crystal  system  theory  remark  log10 of the site-normalized net reaction rate in s⁻¹ at 150 °C, with competing channels neglected  log10 of the site-normalized net reaction rate in s⁻¹ at 250 °C, with competing channels neglected  log10 of the site-normalized net reaction rate in s⁻¹ at 350 °C, with competing channels neglected
amorphous HfO2 with 6.7×10¹⁴ OH/cm²  reaction O-H* + HfCl4 → O-HfCl3* + HCl at a full inhibitor layer of FC6H4NH2 (bound by FC6H4NH2 + OH* → C6H5NF* + H2O; 3.3 per nm²), less one molecule per cell,, 1.19 nm² cell, gas at 10 Pa  transition-state theory on r²SCAN+rVV10  not checked against measurements; one patch of a glass that a learned potential made; with estimated vibrations  -7.4  -3.5  -0.8
bare Ru(0001)  reaction HfCp(NMe2)3 → C11H22HfN3* + H* (by C-H scission; HfCp(NMe2)3 = (cyclopentadienyl)tris(dimethylamido)hafnium) at a full inhibitor layer of butyl(dimethylamino)dimethylsilane (bound by SiMe2(nBu)(NMe2) → SiC8H20N* + ½ H2; 1.9 per nm²), 1.57 nm² cell, gas at 10 Pa  transition-state theory on rev-vdW-DF2//r²SCAN+rVV10  not checked against measurements; a product has no bond to the surface, and might desorb; assumes that the H is carried off; the inhibitors move aside, over an unknown barrier; with estimated vibrations  -14.7  -13.3  -12.2